According to r²SCAN, the Nb-Co-Zn compound NbCo<sub>2</sub>Zn (P4/mmm) has a shear modulus of 78.0 GPa, a Young's modulus of 203 GPa, a Poisson ratio of 0.30, a density of 8.70 g/cm³, a hydrostatic bulk modulus of 167 GPa and a universal anisotropy index of 0.61.